Simulation summary

two-step rhodium thermal ALD on a Rh(111) substrate with a Rh(hfacac)(CO)<sub>2</sub>–CH<sub>3</sub>OH pulse sequence (doses: 10 Pa for 2 s then 100 Pa for 10 s, with 5 s purges, hfac: hexafluoroacetylacetonate) was studied in a mean-field microkinetic model on RPBE//rev-vdW-DF2 (worse than guessing on published processes) (remark: this model missed its lab check; the model has no sink for the precursor's carbon, so any that stays limits growth; no growth of Rh; that may be false, as this functional puts deposition too far uphill; not yet steady), where its net areal density of Rh atoms added per cycle at 400 °C equals 0.0057 atoms/nm².